First-principles data

Q: What does r2SCAN give for an O atom (bonded to 1 In, 1 Ga and 1 Zn; 3.04 Å from the defect) at an O vacancy (charge 0; the missing O was bonded to 1 In, 1 Ga and 2 Zn; nearest metals Ga at 1.6 Å, Zn at 1.9 Å, Zn at 2.5 Å, In at 2.5 Å and Ga at 3.5 Å) in a-InGaZnO4 cooled at a rate of 3 × 10¹² K/s (remark: not checked against measurements; a learned potential made the glass; with the core hole its sign may differ)?
A: The initial-state O 1s core-level binding energy shift relative to the O average in the defect-free film is 0.51 eV and the defect-induced initial-state shift in the O 1s binding energy of the same atom is 0.20 eV.

Task: estimate the r2SCAN result for an O atom (bonded to 3 In and 1 Ga; 2.52 Å from the defect) at an O vacancy holding one H (charge -1; as H on metal; the missing O was bonded to 4 In; nearest metals In at 1.8 Å, In at 2.0 Å, In at 2.6 Å, In at 2.8 Å and In at 3.4 Å) in amorphous multicomponent oxide with In, Ga and Zn cations in a mole ratio of 4:1:1 (remark: not checked against measurements; a learned potential made the glass; it may ionize in a larger cell; metals trap two of the electrons, and in HSE06 such forms are almost never as stable as charge +1; without the cell's charged background, about 0.2 eV higher per unit of positive charge; with the core hole its sign may differ).
Answer: initial-state O 1s core-level binding energy shift relative to the O average in the defect-free film 0.32 eV and defect-induced initial-state shift in the O 1s binding energy of the same atom 0.15 eV